Compound, Symmetry, Case, Functional, Remark, Result
rutile TiO2 with 2 Al for Ti and 1 O vacancy in 24 formula units, -, "lowest arrangement found, stress-free, space group Amm2", r2SCAN+rVV10, not checked against measurements, ECoN(Ti) 5.7; greatest distance of any Ti atom from its ideal site 0.35 Å; greatest distance of any O atom from its ideal site 0.13 Å
amorphous InGaZnO4 of low density (5.53 g/cm³), -, "Ga atom (bonded to 4 O; 3.37 Å from the defect) at an O vacancy holding two H (charge +2; as one H on metal and a hydroxyl; the missing O was bonded to 4 In; nearest metals In at 2.3 Å, In at 2.3 Å, In at 2.3 Å, In at 2.6 Å and Ga at 3.6 Å)", LAK on r2SCAN geometries, such values missed their lab check; a learned potential made the glass, nuclear quadrupole coupling constant C_Q of ⁷¹Ga 19.5 MHz
densified amorphous SiO2, -, "reaction Si-O + H2O → Si-OH + H-O of one molecule with one Si-O bond, at one 1.61 Å bond picked as typical, with the attacked Si bonded to 4 O, and the leaving O to 2 Si at an angle of 143° to the bond, at the transition state", r2SCAN+rVV10, the glass is a bond-switching model, atoms-in-molecules (AIM) charge on the Si undergoing attack 3.27 e; Bader charge of the leaving oxygen -1.52 e; net Bader charge on the reacting molecule's O -1.39 e; q_Bader(transferred H) 0.65 e
gas-phase dissociation InMe2(NMe2)⁺ → InMe(NMe2)⁺ + CH3, -, -, ωB97M-V//ωB97X-D3(BJ), not checked against measurements, dissociation energy D_0 1.93 eV
isolated Na atom on a suspended pristine 1H-MoSe2 monolayer, -, -, rev-vdW-DF2 on r2SCAN+rVV10 geometries, the same calculation in r2SCAN+rVV10 missed its lab check, "maximum binding energy over all sites, relative to the free atom (positive = bound) 0.87 eV; transition-state energy for penetration relative to the free atom 4.76 eV"
(111)-oriented iridium with a clean surface, -, "etch step O2(g) → O (on 1 Ir) + O (on 3 Ir) (O2 breaking its O-O bond), in-plane supercell area: 1.02 nm2", r2SCAN+rVV10, not checked against measurements, energy of adsorption before the reaction step (negative if bound) -1.37 eV; energy of the product relative to the separated reactants -2.57 eV
"second transition state in the aqueous cleavage of the Ga-O bond of Ga(OH)2(H2O)-OSn(OH)3 (a cluster model of an oxide of In, Ga, Zn or Sn, such as IGZO or ITO) by HF", -, "3 further explicit waters, etchant at 1 mol/L, a path on which the metal first binds the new group; at this point: Ga-O breaks", ωB97M-V/SMD//B3LYP-D4, -, Wiberg bond index of the Ga–O bond to the leaving group 0.12; IAO charge on the central Ga atom 1.41 e; leaving O atom charge (IAO) -0.88 e
B2 HfRu, Pm-3m, r2SCAN structure, r2SCAN with spin–orbit coupling + Boltzmann transport with a constant mean free path, the same calculation in r2SCAN missed its lab check, ordinary Hall coefficient R_0 in the weak-field limit at 295 K (negative for electron-like carriers) 4.12 ×10⁻¹⁰ m³/C
"Al2O3 (amorphous, 7.2 surface OH per nm²)", -, "C atom (bonded to O and 2 C; C-O 1.27 Å, C-C 1.39 to 1.54 Å) of intact adsorbed hexafluoroacetylacetone (enol), adsorption density 0.90 nm⁻²", r2SCAN ΔSCF on r2SCAN+rVV10 geometries, "not checked against measurements; one small patch, and a learned potential made the glass; the surface is metastable, as it has a lower form", "initial-state part of the C 1s shift (relative to C bonded to O and 2 C in gaseous Hhfac, 1.31, 1.36 and 1.52 Å from its heavy neighbours) 0.27 eV"
"freestanding HfO2 membrane with (001) faces and 6 cation layers, derived from the monoclinic P21/c polymorph", -, "2×1 cell, bare, doped with 1 Ti for Hf per 53 Å² cell, dopants in the outermost cation layer", one-shot HSE06 on r2SCAN+rVV10 orbitals and geometries, not checked against measurements, "E_sol vs. TiO2 (rutile, consumed) and HfO2 (monoclinic, released) -0.237 eV per Ti"
gas-phase reaction Ba(Me-amd)2 → Ba(Me-amd) + Me-amd, -, "Me-amd: N,N'-dimethylacetamidinato", a collision-limit estimate on CCSD(T)//PBE0-D3(BJ), not checked against measurements; the program warned about an electronic state, log10 of the upper-bound first-order rate constant (s⁻¹) in the high-pressure limit at 200 °C -24.0; log10 of the upper-bound first-order rate constant (s⁻¹) in the high-pressure limit at 300 °C -16.4; log10 of the upper-bound first-order rate constant (s⁻¹) in the high-pressure limit at 400 °C -11.0
electron-impact fragmentation of CdF2 gas into the cation CdF⁺ and the atomic anion F⁻, -, -, B2GP-PLYP-D3(BJ)//ωB97X-D3(BJ), not checked against measurements, thermodynamic energy threshold E_thr at 0 K 10.08 eV